Computed values

ZnNiF6 [P42nm] by HSE06 => calculated Eg (direct) 3.76 eV
GeO [Pca21] by HSE06 => calculated Eg (direct) 2.74 eV